Within HSE06, Al substituting for Zn (4-fold site) in ThZn4 (I4/mmm) (1 in 20) is found to have a density of electronic states g(E) within roughly 0.4 eV on either side of the Fermi level of 0.391 states/eV per atom.
The (11-20) face of MgBiO3 (#148) (8.4 Å film) was studied in LDA, where its VBM depth below vacuum equals 6.4 eV.